Pd3Te4 (C2/m), (20-1) surface plane / RPBE / E_surf 0.12 J/m²
Ti5Si2C3 (R-3m), dilute As dopant / r²SCAN / E_sol(As_C) 1.75 eV / ΔH_sol(As on C site) at saturation 2.80 eV / As_C defect relaxation volume ΔV_rel 13.6 Å3
ZrTi2S (Cmcm), (010) surface / BEEF-vdW, on RPBE's structures / energy of adsorption Ead of hydrogen at the BEEF-vdW level -1.05 eV
Cu2SnTeS2 (Cmc21), (310) surface / r²SCAN / work function Φ 5.13 eV
Ba2AlGe2 (Immm), (100) surface plane / r²SCAN / E_surf 0.75 J/m²
VMo2C2 (R-3m) / r²SCAN / rigidity modulus 127 GPa / Young modulus 332 GPa
Ga2SiS (P-4m2) / HSE06 with spin-orbit coupling / minimum direct gap minus fundamental gap from HSE06 with spin-orbit coupling 0.06 eV / Eg(HSE06) − Eg(HSE06+SOC) 0.01 eV
Fe9Al15O32 (C2/m) / HSE / calculated bandgap energy 0.47 eV